Simulation summary

Formula & Symmetry & Case & Functional & Remark & Result \\
\hline
Cu & Fm-3m & ordered alloy with Cr on 1 of 16 Cu sites, neutral Cu15Cr cell of symmetry Im-3m, in tension along [110], other stresses relaxed & r²SCAN & not checked against measurements; earlier instabilities weren't tested & ideal tensile strength σ_ideal at the first Cauchy stress maximum 5.07 GPa; ε_eng at peak tensile stress 7.5 %; Δσ_ideal/σ_ideal(pure host) -6.7 % \\
beta-Ga2O3 & C2/m & Ga–N defect pair (Ga_i–N_O), lowest-energy configuration for each charge state & HSE & not checked against measurements & lowest principal value of the defect elastic dipole, q = +2, Fermi energy at the valence-band maximum (expansion positive) 13.4 eV; intermediate principal value of the elastic dipole tensor (positive = expansive) for charge state +2, Fermi level at the VBM 19.7 eV; P1 in the +2 charge state for EF = Ev (elastic dipole principal values ordered P1 ≥ P2 ≥ P3, positive for dilatation of the crystal) 22.4 eV \\
O vacancy near the interface of amorphous Al2O3 on bixbyite In2O3(001) & - & interface 2, 7.2 Å deep in bixbyite In2O3, In coordination 4 & HSE & one site in one model & total spin magnetic moment (q = 0) 0.00 μB; smallest In-In interatomic distance across the vacant site (charge state 0) 3.35 angstrom \\
bare, unpassivated NiSi(010) (space group No. 62, Pnma setting, b shortest) & - & C atom (in C4H9S; bonded to 2 H and 2 C; one of 2 alike) of reacted BuSH (split into C4H9S (on Si) and H (on Si)), adsorbed at a surface density of 0.89 × 10¹⁴ per cm² & r2SCAN ΔSCF on r2SCAN+rVV10 geometries & not checked against measurements; the thin slab distorts; the surface is metastable, as it has a lower form; other products may be lower; the hole is probably overscreened in this small cell & core-level C 1s binding-energy shift (relative to C bonded to 2 H and 2 C in gaseous BuSH, the higher in binding energy of 2 such, after adding the adsorbate-free surface's work function) -0.97 eV; initial-state part of the C 1s shift (relative to C bonded to 2 H and 2 C in gaseous BuSH, the higher in binding energy of 2 such, after adding the adsorbate-free surface's work function) 0.51 eV; final-state (screening) part of the C 1s shift (relative to C bonded to 2 H and 2 C in gaseous BuSH, the higher in binding energy of 2 such, after adding the adsorbate-free surface's work function) -1.48 eV \\
hydrogen-free silicon oxycarbide glass with 9 atomic percent carbon (simulated as Si42C10O64) & - & reaction Si-C + HBr → Si-Br + H-C of one molecule with one Si-C bond, reaction at Si having 3 Si–O and 1 Si–C bonds, cleaving a representative 1.85 Å bond to C that is 4-fold coordinated by Si at 106°, 114° and 122° to the cleaved bond & rev-vdW-DF2 on r2SCAN+rVV10 geometries & not checked against measurements; the glass is a bond-switching model & E(pre-reaction complex) − E(empty glass) − E(free molecule) -0.44 eV \\
cubic O3Y2 & - & vacancy–Ge defect pair (VO–GeY), charge -2, spin 1/2, on the Y site with 6 O at a mean 2.28 Å, about C1 symmetry, nucleus: Ge with 1 O at 1.93 Å and 1 Y at 2.94 Å, part of the defect and with the most spin & HSE & the isotropic part lacks core polarization & ⁷³Ge Fermi contact hyperfine interaction -90.2 MHz; ⁷³Ge axial hyperfine parameter b (defined by A∥ = a + 2b) -29.8 MHz \\
2H-MoSe2 (P63/mmc) with F on 1% of the Se sites (3.2×10²⁰ cm⁻³) & - & bulk layered crystal, periodic array of neutral dopants, at the undoped r2SCAN+rVV10 lattice, site symmetry m, no spin-orbit coupling & r2SCAN on r2SCAN+rVV10 geometries & not checked against measurements; another form is close in energy, and other methods may prefer it & energy of the conduction-band valley at fractional position 0.25 along the K→H line relative to the conduction-band minimum, undoped host 0.179 eV; change on doping in the energy of the conduction valley at 0.25 of the way from K to H relative to the band edge -0.026 eV; energy of the K valence-band valley below the valence-band maximum in the undoped host 0.322 eV; variation with doping of the valence-band valley depth at K below the VB maximum 0.002 eV \\
amorphous SiO2 surface with 4.1 OH groups per square nanometer & - & reaction O-H* + SiI4 → O-SiI3* + HI (first ligand exchange), 1.45 nm² supercell & transition-state theory on HSE06-D3(BJ)//r2SCAN+rVV10 with a ωB97M-V cluster correction & r2SCAN+rVV10 missed its lab check on barriers; one patch of a glass that a learned potential made & log10(k/s⁻¹) from the adsorbed state at 400 °C 1.4 \\